| compound | space group | system | method | remark | defect formation energy [eV] |
|---|---|---|---|---|---|
| L21 AlMn$_{2}$Ti | - | neutral titanium-on-aluminum antisite, 32-atom simulation cell, with respect to the elemental phases | DFT-r2SCAN | doubtful | 0.84 |
| hexagonal Al$_{2}$O$_{3}$ | No. 194 | neutral vacant aluminum site (6-fold site), 40-atom cell, Al-rich growth conditions | DFT (LDA) | doubtful: it includes the strain energy of another functional's geometry | 12.12 |
| K2MgCoH6 | P-3 | neutral H vacancy, 30-atom cell, from the pure elements | PET-OMat-S (machine-learned potential) | - | 0.37 |
| tetragonal Al$_{6}$BaRh | No. 123 | neutral rhodium self-interstitial, 32-atom simulation cell, with respect to the elemental phases | DFT-PBEsol | - | -1.75 |
| CdSnSe2 | P-1 | neutral Sn interstitial, 24-atom cell, from the pure elements | DFT-r2SCAN | - | 2.54 |
| trigonal AgCoH$_{6}$K$_{2}$ | No. 164 | neutral potassium self-interstitial, 30-atom simulation cell, with respect to the elemental phases | AM05 | doubtful: it includes the strain energy of another functional's geometry | 1.46 |
| HfWTi2O8 | C2/m | neutral W-on-Ti antisite, 36-atom cell, from the pure elements | DFT-PBEsol | doubtful: it relaxed to a cell whose proportions differ from the given one's by over 8% | 4.15 |
| monoclinic ordered GaP$_{0.8}$Sb$_{0.2}$ | No. 8 | neutral vacant phosphorus site (site 3 of 4), 30-atom simulation cell, with respect to the elemental phases | DFT-r2SCAN | doubtful | 3.74 |
| HfCo4Zn8 | C2/m | neutral H interstitial, 26-atom cell, from the pure elements | DFT (LDA) | doubtful: it includes the strain energy of another functional's geometry | -0.71 |
| Pt2Cu | P3m1 | neutral Pt-on-Cu antisite (next to 3 Cu and 9 Pt), 36-atom cell, Pt-rich | DFT-HSE06 | doubtful: it includes the strain energy of another functional's geometry | -0.17 |
| orthorhombic ordered Sn$_{0.25}$Ge$_{0.5}$Si$_{0.25}$O$_{2}$ | No. 65 | neutral vacant germanium site, 24-atom simulation cell, with respect to the elemental phases | AM05 | doubtful: it includes the strain energy of another functional's geometry | 10.77 |
| orthorhombic S$_{2}$Se$_{6}$TaW$_{3}$ | No. 25 | neutral vacant selenium site (site 1 of 3), 24-atom simulation cell, with respect to the elemental phases | rVV10 | - | 2.94 |
| triclinic Pd$_{8}$Pt$_{2}$Sn | No. 2 | neutral tin-on-platinum antisite, 33-atom simulation cell, with respect to the elemental phases | r2SCAN+SOC | doubtful: it includes the strain energy of another functional's geometry | -1.77 |
| Ca2Mn2O2SSe | P1 | neutral O vacancy (site 2 of 2), 32-atom cell, from the pure elements | DFT-r2SCAN | - | 5.42 |
| orthorhombic Pd$_{2}$W | No. 71 | neutral palladium-on-tungsten antisite, 27-atom cell, Pd-rich growth conditions | PET-OMat-S (machine-learned potential) | - | -0.32 |
| trigonal C$_{3}$Nb$_{5}$W | No. 156 | neutral niobium-on-tungsten antisite, 36-atom simulation cell, with respect to the elemental phases | PET-MAD-S 1.6 (machine-learned potential) | - | -0.87 |
| Cs3GeF7 | P4/mbm | neutral Cs vacancy (6-fold site), 44-atom cell, from the pure elements | DFT-HSE06 | doubtful: it includes the strain energy of another functional's geometry | 6.50 |
| MgCd6Se6Te | R3m | neutral Mg-on-Cd antisite (site 5 of 6), 42-atom cell, from the pure elements | MACE-MPA-0 (machine-learned potential) | - | -1.18 |
| tetragonal MgPd$_{6}$W | No. 123 | neutral magnesium-on-palladium antisite (next to 2 Mg, 8 Pd and 2 W), 32-atom simulation cell, with respect to the elemental phases | DFT-HSE06 | doubtful: it includes the strain energy of another functional's geometry | 0.53 |
| rhombohedral C$_{4}$NbTa$_{2}$V | No. 160 | neutral vacant niobium site, 32-atom simulation cell, with respect to the elemental phases | DFT-PBEsol | - | 4.96 |
| HfCoAl2 | P4/mmm | neutral Co vacancy, 32-atom cell, from the pure elements | DFT-HSE06 | doubtful: it includes the strain energy of another functional's geometry | 1.23 |
| tetragonal O$_{5}$Sc$_{4}$ | No. 87 | neutral vacant oxygen site (5-fold site), 36-atom cell, Sc-rich growth conditions | DFT-r2SCAN | - | 0.68 |
| tetragonal Cu$_{2}$Ga$_{2}$NiPdZr$_{2}$ | No. 115 | neutral vacant zirconium site, 32-atom simulation cell, with respect to the elemental phases | DFT-HSE06 | doubtful: it includes the strain energy of another functional's geometry | 0.98 |
| monoclinic Ga$_{6}$P$_{5}$Sb | No. 8 | neutral vacant phosphorus site (site 1 of 3), 36-atom simulation cell, with respect to the elemental phases | DFT-HSE06 | doubtful: it includes the strain energy of another functional's geometry | 3.05 |
| MgZnSiO4 | Pmc21 | neutral Zn-on-Mg antisite, 28-atom cell, from the pure elements | DFT-PBEsol | - | 2.80 |
| tetragonal HfPt$_{9}$Sc$_{2}$ | No. 123 | neutral vacant platinum site (site 4 of 4), 24-atom simulation cell, with respect to the elemental phases | DFT-PBEsol | - | 2.21 |
| V2HfTa2C5 | R3m | neutral V vacancy (site 1 of 2), 40-atom cell, from the pure elements | r2SCAN+SOC | - | 4.78 |
| Ru2CuZn9 | P4/mmm | neutral Ru vacancy, 48-atom cell, from the pure elements | DFT-r2SCAN | - | 0.71 |
| monoclinic Al$_{4}$MgO$_{7}$ | No. 15 | neutral magnesium self-interstitial, 48-atom simulation cell, with respect to the elemental phases | DFT-PBEsol | - | 2.84 |
| rhombohedral AlGa$_{6}$N$_{3}$P$_{4}$ | No. 160 | neutral vacant phosphorus site (site 1 of 4), 42-atom simulation cell, with respect to the elemental phases | DFT-PBEsol | doubtful: it includes the strain energy of another functional's geometry | 1.90 |
| hexagonal ordered VW$_{0.5}$Mo$_{0.5}$S$_{4}$ | No. 187 | neutral molybdenum-on-vanadium antisite, 36-atom simulation cell, with respect to the elemental phases | rVV10 | - | 0.26 |
| AlNbO4 | F-43m | neutral Nb vacancy, 24-atom cell, from the pure elements | PET-OMat-S (machine-learned potential) | - | 18.66 |